Computed values

MPB, on r²SCAN with the gap of HSE06 run on AsCsO5Ti (space group Pna2_1, no. 33) finished: minimum wavelength for anomalous GVD in a waveguide = 733 nm
MPB, on r²SCAN with the gap of HSE06 run on normal spinel Al2MgO4 finished: minimum wavelength for anomalous GVD in a waveguide = 559 nm
MPB, on r²SCAN with the gap of HSE06 run on O6Sn2Ti (space group P4_2/mnm, no. 136) finished: minimum wavelength for anomalous GVD in a waveguide = 623 nm
MPB, on r²SCAN+rVV10 with the gap of HSE06 run on InNaTe2 (space group I4/mcm, no. 140) (remark: the shortest wavelength that was tried) finished: minimum wavelength for anomalous GVD in a waveguide = 1025 nm
MPB, on r²SCAN+rVV10 with the gap of HSE06 run on OsGa3 (space group P42/mnm) (remark: the shortest wavelength that was tried) finished: minimum wavelength for anomalous GVD in a waveguide = 1217 nm
MPB, on r²SCAN+rVV10 with the gap of HSE06 run on chalcopyrite CuGaTe2 finished: minimum wavelength for anomalous GVD in a waveguide = 1040 nm
r²SCAN+U with the gap of HSE06 run on cubic O3SrTi finished: minimum wavelength for anomalous GVD in a waveguide = 704 nm
MPB, on r²SCAN with the gap of HSE06 run on O7Si2Ti2 (space group C2/m, no. 12) finished: minimum wavelength for anomalous GVD in a waveguide = 753 nm